Simulation summary

## 3C-SiC (F-43m), C on Si's site, 3C polytype, charge 0, Td symmetry
RPBE at r2SCAN's lattice results
mean distance from C to 4 C neighbours (for the defect's C): 1.670 Å